Computed values

Within TM, cubic LaFeO3 in #221 (remark: doubtful) is found to have an energy per atom referenced to the P4/mbm structure of 4.020 meV atom⁻¹.